Computed values

Within DFT-r2SCAN, PtZnLa₂O₆ [#14] is found to have a F_vib(50 K) of 56 meV atom⁻¹, a F_vib(100 K) of 54 meV atom⁻¹, a F_vib(200 K) of 42 meV atom⁻¹, a F_vib(298 K) of 22 meV atom⁻¹, a F_vib(600 K) of -77 meV atom⁻¹ and a F_vib(1000 K) of -266 meV atom⁻¹. PtNa₂O₂ [#71] was studied in DFT-r2SCAN, where its F_vib(50 K) equals 54 meV atom⁻¹, its F_vib(100 K) equals 52 meV atom⁻¹, its F_vib(200 K) equals 40 meV atom⁻¹, its F_vib(298 K) equals 19 meV atom⁻¹, its F_vib(600 K) equals -82 meV atom⁻¹ and its F_vib(1000 K) equals -273 meV atom⁻¹. GaSe [#12] was studied in r²SCAN+rVV10, where its F_vib(50 K) equals 29 meV atom⁻¹, its F_vib(100 K) equals 25 meV atom⁻¹, its F_vib(200 K) equals 4 meV atom⁻¹, its F_vib(298 K) equals -28 meV atom⁻¹, its F_vib(600 K) equals -168 meV atom⁻¹ and its F_vib(1000 K) equals -413 meV atom⁻¹. Within r²SCAN+U, Ga₂MnO₄ [#82] is found to have a F_vib(50 K) of 68 meV atom⁻¹, a F_vib(100 K) of 66 meV atom⁻¹, a F_vib(200 K) of 56 meV atom⁻¹, a F_vib(298 K) of 39 meV atom⁻¹, a F_vib(600 K) of -49 meV atom⁻¹ and a F_vib(1000 K) of -222 meV atom⁻¹. Within DFT-r2SCAN, In₈CoHo₂ [#123] is found to have a F_vib(50 K) of 19 meV atom⁻¹, a F_vib(100 K) of 13 meV atom⁻¹, a F_vib(200 K) of -15 meV atom⁻¹, a F_vib(298 K) of -54 meV atom⁻¹, a F_vib(600 K) of -219 meV atom⁻¹ and a F_vib(1000 K) of -497 meV atom⁻¹. CrPSe₃S [#12] was studied in r²SCAN+rVV10, where its F_vib(50 K) equals 40 meV atom⁻¹, its F_vib(100 K) equals 36 meV atom⁻¹, its F_vib(200 K) equals 19 meV atom⁻¹, its F_vib(298 K) equals -7 meV atom⁻¹, its F_vib(600 K) equals -130 meV atom⁻¹ and its F_vib(1000 K) equals -352 meV atom⁻¹. cubic spinel Al₂ZnS₄ was studied in DFT-r2SCAN, where its F_vib(50 K) equals 49 meV atom⁻¹, its F_vib(100 K) equals 47 meV atom⁻¹, its F_vib(200 K) equals 37 meV atom⁻¹, its F_vib(298 K) equals 17 meV atom⁻¹, its F_vib(600 K) equals -83 meV atom⁻¹ and its F_vib(1000 K) equals -274 meV atom⁻¹. Within DFT-r2SCAN, LaO2 [P-1] is found to have a F_vib(50 K) of 51 meV atom⁻¹, a F_vib(100 K) of 49 meV atom⁻¹, a F_vib(200 K) of 35 meV atom⁻¹, a F_vib(298 K) of 13 meV atom⁻¹, a F_vib(600 K) of -95 meV atom⁻¹ and a F_vib(1000 K) of -295 meV atom⁻¹. Within DFT-r2SCAN, SmKF₄ [#62] is found to have a F_vib(50 K) of 43 meV atom⁻¹, a F_vib(100 K) of 41 meV atom⁻¹, a F_vib(200 K) of 28 meV atom⁻¹, a F_vib(298 K) of 6 meV atom⁻¹, a F_vib(600 K) of -104 meV atom⁻¹ and a F_vib(1000 K) of -308 meV atom⁻¹. PdMgO₃ [#161] was studied in DFT-r2SCAN, where its F_vib(50 K) equals 76 meV atom⁻¹, its F_vib(100 K) equals 75 meV atom⁻¹, its F_vib(200 K) equals 70 meV atom⁻¹, its F_vib(298 K) equals 58 meV atom⁻¹, its F_vib(600 K) equals -12 meV atom⁻¹ and its F_vib(1000 K) equals -160 meV atom⁻¹. Within DFT-r2SCAN, Co₂YB₂ [#139] is found to have a F_vib(50 K) of 65 meV atom⁻¹, a F_vib(100 K) of 64 meV atom⁻¹, a F_vib(200 K) of 56 meV atom⁻¹, a F_vib(298 K) of 40 meV atom⁻¹, a F_vib(600 K) of -45 meV atom⁻¹ and a F_vib(1000 K) of -213 meV atom⁻¹. HgMg₂S₃ [#43] was studied in DFT-r2SCAN, where its F_vib(50 K) equals 39 meV atom⁻¹, its F_vib(100 K) equals 35 meV atom⁻¹, its F_vib(200 K) equals 17 meV atom⁻¹, its F_vib(298 K) equals -11 meV atom⁻¹, its F_vib(600 K) equals -137 meV atom⁻¹ and its F_vib(1000 K) equals -363 meV atom⁻¹. Within DFT-r2SCAN, NbCu₃Se₃S [#160] is found to have a F_vib(50 K) of 31 meV atom⁻¹, a F_vib(100 K) of 27 meV atom⁻¹, a F_vib(200 K) of 7 meV atom⁻¹, a F_vib(298 K) of -23 meV atom⁻¹, a F_vib(600 K) of -160 meV atom⁻¹ and a F_vib(1000 K) of -400 meV atom⁻¹. Within r²SCAN+rVV10, S [#154] is found to have a F_vib(50 K) of 43 meV atom⁻¹, a F_vib(100 K) of 38 meV atom⁻¹, a F_vib(200 K) of 20 meV atom⁻¹, a F_vib(298 K) of -8 meV atom⁻¹, a F_vib(600 K) of -133 meV atom⁻¹ and a F_vib(1000 K) of -357 meV atom⁻¹. Within DFT-r2SCAN, hexagonal V₂N is found to have a F_vib(50 K) of 71 meV atom⁻¹, a F_vib(100 K) of 70 meV atom⁻¹, a F_vib(200 K) of 64 meV atom⁻¹, a F_vib(298 K) of 50 meV atom⁻¹, a F_vib(600 K) of -26 meV atom⁻¹ and a F_vib(1000 K) of -182 meV atom⁻¹. MoMg₃N₄ [#12] was studied in DFT-r2SCAN, where its F_vib(50 K) equals 78 meV atom⁻¹, its F_vib(100 K) equals 77 meV atom⁻¹, its F_vib(200 K) equals 71 meV atom⁻¹, its F_vib(298 K) equals 59 meV atom⁻¹, its F_vib(600 K) equals -12 meV atom⁻¹ and its F_vib(1000 K) equals -161 meV atom⁻¹. Within r²SCAN+U, andradite garnet Fe₂Ca₃Si₃O₁₂ is found to have a F_vib(50 K) of 82 meV atom⁻¹, a F_vib(100 K) of 81 meV atom⁻¹, a F_vib(200 K) of 75 meV atom⁻¹, a F_vib(298 K) of 63 meV atom⁻¹, a F_vib(600 K) of -7 meV atom⁻¹ and a F_vib(1000 K) of -153 meV atom⁻¹. Ba₃P₂O₈ [#166] was studied in DFT-r2SCAN, where its F_vib(50 K) equals 76 meV atom⁻¹, its F_vib(100 K) equals 73 meV atom⁻¹, its F_vib(200 K) equals 61 meV atom⁻¹, its F_vib(298 K) equals 42 meV atom⁻¹, its F_vib(600 K) equals -52 meV atom⁻¹ and its F_vib(1000 K) equals -230 meV atom⁻¹. PbTm₃C [#221] was studied in DFT-r2SCAN, where its F_vib(50 K) equals 31 meV atom⁻¹, its F_vib(100 K) equals 25 meV atom⁻¹, its F_vib(200 K) equals 0.0 meV atom⁻¹, its F_vib(298 K) equals -34 meV atom⁻¹, its F_vib(600 K) equals -183 meV atom⁻¹ and its F_vib(1000 K) equals -439 meV atom⁻¹. Pd₂ZrMgSb₂ [#122] was studied in DFT-r2SCAN, where its F_vib(50 K) equals 28 meV atom⁻¹, its F_vib(100 K) equals 24 meV atom⁻¹, its F_vib(200 K) equals 4 meV atom⁻¹, its F_vib(298 K) equals -26 meV atom⁻¹, its F_vib(600 K) equals -165 meV atom⁻¹ and its F_vib(1000 K) equals -408 meV atom⁻¹. Within DFT-r2SCAN, AcHS [P63/mmc] is found to have a F_vib(50 K) of 76 meV atom⁻¹, a F_vib(100 K) of 72 meV atom⁻¹, a F_vib(200 K) of 58 meV atom⁻¹, a F_vib(298 K) of 35 meV atom⁻¹, a F_vib(600 K) of -68 meV atom⁻¹ and a F_vib(1000 K) of -257 meV atom⁻¹. C₁₂H₁₀Li₂O₆ [#15] was studied in r²SCAN+rVV10, where its F_vib(50 K) equals 191 meV atom⁻¹, its F_vib(100 K) equals 190 meV atom⁻¹, its F_vib(200 K) equals 185 meV atom⁻¹, its F_vib(298 K) equals 176 meV atom⁻¹, its F_vib(600 K) equals 127 meV atom⁻¹ and its F_vib(1000 K) equals 23 meV atom⁻¹. Within DFT-r2SCAN, Au₄Cr [#87] is found to have a F_vib(50 K) of 18 meV atom⁻¹, a F_vib(100 K) of 11 meV atom⁻¹, a F_vib(200 K) of -19 meV atom⁻¹, a F_vib(298 K) of -60 meV atom⁻¹, a F_vib(600 K) of -231 meV atom⁻¹ and a F_vib(1000 K) of -517 meV atom⁻¹. Within r²SCAN+rVV10, CdYCsTe₃ [#63] is found to have a F_vib(50 K) of 15 meV atom⁻¹, a F_vib(100 K) of 7 meV atom⁻¹, a F_vib(200 K) of -26 meV atom⁻¹, a F_vib(298 K) of -70 meV atom⁻¹, a F_vib(600 K) of -251 meV atom⁻¹ and a F_vib(1000 K) of -551 meV atom⁻¹. Within r²SCAN+rVV10, BiO(NO3) [Pcca] is found to have a F_vib(50 K) of 86 meV atom⁻¹, a F_vib(100 K) of 83 meV atom⁻¹, a F_vib(200 K) of 70 meV atom⁻¹, a F_vib(298 K) of 50 meV atom⁻¹, a F_vib(600 K) of -44 meV atom⁻¹ and a F_vib(1000 K) of -220 meV atom⁻¹. Ba2SnTe2S2 [P21/m] was studied in r²SCAN+rVV10, where its F_vib(50 K) equals 22 meV atom⁻¹, its F_vib(100 K) equals 15 meV atom⁻¹, its F_vib(200 K) equals -14 meV atom⁻¹, its F_vib(298 K) equals -54 meV atom⁻¹, its F_vib(600 K) equals -220 meV atom⁻¹ and its F_vib(1000 K) equals -499 meV atom⁻¹. BaS₂ [#15] was studied in r²SCAN+rVV10, where its F_vib(50 K) equals 30 meV atom⁻¹, its F_vib(100 K) equals 25 meV atom⁻¹, its F_vib(200 K) equals 3 meV atom⁻¹, its F_vib(298 K) equals -30 meV atom⁻¹, its F_vib(600 K) equals -173 meV atom⁻¹ and its F_vib(1000 K) equals -422 meV atom⁻¹. Within DFT-r2SCAN, CrCaTeO₆ [#163] is found to have a F_vib(50 K) of 74 meV atom⁻¹, a F_vib(100 K) of 73 meV atom⁻¹, a F_vib(200 K) of 65 meV atom⁻¹, a F_vib(298 K) of 51 meV atom⁻¹, a F_vib(600 K) of -27 meV atom⁻¹ and a F_vib(1000 K) of -185 meV atom⁻¹. Within DFT-r2SCAN, RhSbS [#29] is found to have a F_vib(50 K) of 40 meV atom⁻¹, a F_vib(100 K) of 37 meV atom⁻¹, a F_vib(200 K) of 24 meV atom⁻¹, a F_vib(298 K) of 0.0 meV atom⁻¹, a F_vib(600 K) of -115 meV atom⁻¹ and a F_vib(1000 K) of -325 meV atom⁻¹. FeNiMg₃₀O₃₂ [#123] was studied in r²SCAN+U, where its F_vib(50 K) equals 73 meV atom⁻¹, its F_vib(100 K) equals 73 meV atom⁻¹, its F_vib(200 K) equals 69 meV atom⁻¹, its F_vib(298 K) equals 58 meV atom⁻¹, its F_vib(600 K) equals -10 meV atom⁻¹ and its F_vib(1000 K) equals -156 meV atom⁻¹. CsNaPH [P3m1] was studied in r²SCAN+rVV10, where its F_vib(50 K) equals 62 meV atom⁻¹, its F_vib(100 K) equals 56 meV atom⁻¹, its F_vib(200 K) equals 34 meV atom⁻¹, its F_vib(298 K) equals 2 meV atom⁻¹, its F_vib(600 K) equals -134 meV atom⁻¹ and its F_vib(1000 K) equals -371 meV atom⁻¹. VMn₂S₄ [#2] was studied in DFT-r2SCAN, where its F_vib(50 K) equals 41 meV atom⁻¹, its F_vib(100 K) equals 39 meV atom⁻¹, its F_vib(200 K) equals 25 meV atom⁻¹, its F_vib(298 K) equals 2 meV atom⁻¹, its F_vib(600 K) equals -112 meV atom⁻¹ and its F_vib(1000 K) equals -320 meV atom⁻¹.